Simulation summary

Crystal, System, Theory, Remark, Quadrupole coupling C_Q of ¹⁷O [MHz], Field-gradient asymmetry η
underdense amorphous InGaZnO₄ of density 4.75 g/cm³, "O atom (bonded to 2 In and 1 Ga; 3.24 Å from the defect) at interstitial H (charge -1; as a hydroxyl; nearest metals Zn at 2.3 Å, Ga at 2.3 Å, In at 2.6 Å, In at 2.8 Å and In at 2.8 Å)", r2SCAN meta-GGA, "such values missed their lab check; a learned potential made the glass; it may ionize in a larger cell; metals trap two of the electrons, and in HSE06 such forms are almost never as stable as charge +1; includes a lasting rearrangement of the glass", 4.81, 0.63